Computed values

ζ-Fe2N-type W2C
functional: r2SCAN
net spin moment: 0.00 μ_B/atom

monoclinic indium niobium ruthenium sulfide (InNbRuS5) (space group Pm)
functional: r2SCAN+rVV10
net spin moment: 0.00 μ_B/atom